C dangling bond (three Si back bonds) near the interface of SiO2 with the polar faces of 4H-SiC, 0.8 Å into the 4H-SiC from interface 2, the C face, (000-1), of 4H-SiC against SiO2, total charge -1, reaction: C-H + H in a bond of the channel → bare C + H2 by DFT (r2SCAN) (remark: one path at one site in one model; the bonds that change differ from those named; an end point may not be fully relaxed; the path dips below its end; the same calculation in HSE06 missed its lab check) => energy of the final state relative to the neutral dangling bond alone, H2 in the gas and an electron at the conduction edge of 4H-SiC -1.15 eV